Computed values

An O atom (neighbours Zn at 1.98 Å (which has 4 O), In at 2.19 Å (6 O), In at 2.23 Å (5 O), In at 2.24 Å (6 O); 2.63 Å from the defect) at an O vacancy holding one H (charge +1; as H on metal; the missing O was bonded to 2 In and 2 Zn; nearest metals Zn at 1.9 Å, In at 2.0 Å, In at 2.4 Å, Zn at 2.5 Å and Zn at 3.8 Å) in amorphous InGaZnO4 was studied in LAK on r2SCAN geometries (remark: such values missed their lab check; a learned potential made the glass), where its ¹⁷O QCC (C_Q) equals -1.56 MHz and its quadrupolar asymmetry parameter η_Q equals 0.64.

Within r2SCAN, an O atom (bonded to 4 Zn; 3.03 Å from the defect) at an O vacancy (charge 0; the missing O was bonded to 2 Ga and 1 Zn; nearest metals Ga at 1.4 Å, Ga at 1.6 Å, Zn at 1.7 Å, Zn at 3.3 Å and Zn at 3.4 Å) in a-GaZnO (Ga:Zn = 1:5) (remark: such values missed their lab check; a learned potential made the glass) is found to have a ¹⁷O QCC (C_Q) of 2.11 MHz and a quadrupolar asymmetry parameter η_Q of 0.83.

An O atom (bonded to 2 In and 1 Ga at 1.88 to 2.12 Å) in a-In–Ga–Zn–O with cation ratio In:Ga:Zn = 2:1:2 (undefected host, quenched structure no. 2) was studied in LAK on r2SCAN geometries (remark: such values missed their lab check; a learned potential made the glass), where its ¹⁷O QCC (C_Q) equals 4.86 MHz.

Within HSE06 on r2SCAN geometries, an O atom (bonded to 3 Ga; 2.73 Å from the defect) at an O vacancy holding one H (charge -1; as H on metal; the missing O was bonded to 1 In and 2 Ga; nearest metals Ga at 1.9 Å, Ga at 2.0 Å, In at 2.2 Å, In at 3.1 Å and Ga at 3.2 Å) in a-InGaO (In:Ga = 1:1) (remark: such values missed their lab check; a learned potential made the glass; it may ionize in a larger cell; metals trap two of the electrons, and in HSE06 such forms are almost never as stable as charge +1) is found to have a ¹⁷O QCC (C_Q) of 4.60 MHz.

Within HSE06 on r2SCAN geometries, an O atom (bonded to 1 In and 2 Ga; 3.68 Å from the defect) at interstitial H (charge +1; as a hydroxyl; nearest metals Ga at 2.3 Å, Zn at 2.4 Å, Ga at 2.5 Å, Zn at 2.7 Å and Ga at 2.9 Å) in amorphous In-Ga-Zn oxide (In:Ga:Zn = 1:2:1) (remark: such values missed their lab check; a learned potential made the glass) is found to have a ¹⁷O QCC (C_Q) of 5.81 MHz.

An O atom (bonded to 3 In and 1 Zn; 2.84 Å from the defect) at an O vacancy (charge +2; the missing O was bonded to 3 In and 1 Zn; nearest metals Zn at 2.1 Å, In at 2.2 Å, In at 2.3 Å, In at 2.3 Å and Ga at 3.4 Å) in a-In–Ga–Zn–O with cation ratio In:Ga:Zn = 10:1:1 was studied in r2SCAN (remark: such values missed their lab check; a learned potential made the glass), where its ¹⁷O QCC (C_Q) equals 1.52 MHz and its quadrupolar asymmetry parameter η_Q equals 0.59.

Within r2SCAN, an O atom (bonded to 1 Ga and 3 Zn; 3.00 Å from the defect) at interstitial H (charge -1; as a hydroxyl; nearest metals Zn at 2.5 Å, In at 2.6 Å, Zn at 2.6 Å, Zn at 2.9 Å and Zn at 3.0 Å) in a-In–Ga–Zn–O with cation ratio In:Ga:Zn = 1:1:2 (remark: such values missed their lab check; a learned potential made the glass; it may ionize in a larger cell; metals trap two of the electrons, and in HSE06 such forms are almost never as stable as charge +1; includes a lasting rearrangement of the glass) is found to have a ¹⁷O QCC (C_Q) of -1.01 MHz and a quadrupolar asymmetry parameter η_Q of 0.74.

An O atom (bonded to 2 Ga and 1 Zn; 3.69 Å from the defect) at an O vacancy holding two H (charge 0; as two H on metals; the missing O was bonded to 1 Ga and 3 Zn; nearest metals Ga at 1.8 Å, Zn at 2.0 Å, Zn at 2.2 Å, Zn at 2.2 Å and Ga at 3.0 Å) in a-In–Ga–Zn–O with cation ratio In:Ga:Zn = 1:3:2 was studied in HSE06 on r2SCAN geometries (remark: such values missed their lab check; a learned potential made the glass), where its ¹⁷O QCC (C_Q) equals 4.88 MHz.

An O atom (bonded to 4 In at 2.14 to 2.21 Å) in amorphous In-Ga-Zn oxide (In:Ga:Zn = 3:1:1) (defect-free, quenched sample 4) was studied in LAK on r2SCAN geometries (remark: such values missed their lab check; a learned potential made the glass), where its ¹⁷O QCC (C_Q) equals 2.14 MHz.

Within HSE06 on r2SCAN geometries, an O atom (bonded to 3 In and 1 Zn at 1.96 to 2.32 Å) in a-InZnO (In:Zn = 1:1) (undefected host, quenched structure no. 3) (remark: such values missed their lab check; a learned potential made the glass) is found to have a ¹⁷O QCC (C_Q) of 3.17 MHz.

An O atom (bonded to 1 In and 2 Ga at 1.83 to 2.27 Å) in a-In–Ga–Zn–O with cation ratio In:Ga:Zn = 2:1:1 (undefected host, quenched structure no. 5) was studied in r2SCAN (remark: such values missed their lab check; a learned potential made the glass), where its ¹⁷O QCC (C_Q) equals 4.12 MHz and its quadrupolar asymmetry parameter η_Q equals 0.32.

An O atom (bonded to 3 In and 1 Ga at 2.06 to 2.22 Å) in a-InGaO (In:Ga = 3:1) (undefected host, quenched structure no. 2) was studied in r2SCAN (remark: such values missed their lab check; a learned potential made the glass), where its ¹⁷O QCC (C_Q) equals -2.78 MHz and its quadrupolar asymmetry parameter η_Q equals 0.66.